Compound; System; Theory; Remark; Result
pristine W(100); one impact of a neutral 25 eV He atom, target at 0 K, bombarded at normal incidence, line of incidence 1.63 Å from W in the surface plane and 1.06 Å from W 1.5 Å beneath it, depth zero at the highest host atom, negative on the vacuum side; r2SCAN molecular dynamics; "the slab is thin for this impact; one trajectory, not a mean"; depth z of the projectile 379.9 fs into the simulation 8.12 angstrom
reaction Cu(hfac)2* + H* → Cu(hfac)* + Hhfac* on Al/Cu-terminated θ-CuAl2(101); Hhfac: hexafluoroacetylacetone (enol), hfac: hexafluoroacetylacetonate; harmonic transition-state theory on r2SCAN+rVV10//rev-vdW-DF2; "the same calculation in rev-vdW-DF2 missed its lab check on barriers; the barrier may be far too high, as the path may not begin at the reactant's lowest pose; only an estimate, as no saddle converged"; lg(k_rev/s⁻¹) at 300 °C, site-normalised, unit coverages -7.2